Simulation summary

r²SCAN run on beryllium diboride (BeB2) (P6/mmm, hexagonal) finished: calculated density = 2.38 g/cm^3, cohesive energy per atom = 5.25 eV per atom, D(EF) = 0.154 per eV per atom; vs measured: BeB2 (phase not stated): density = 2.42 g/cm³ (theoretical density)
r²SCAN run on calcite-type scandium borate finished: calculated density = 3.44 g/cm^3, ΔE vs. competing phases = -18 meV/atom, cohesive energy per atom = 7.02 eV per atom; vs measured: density = 3.45 g/cm³ (calcite type)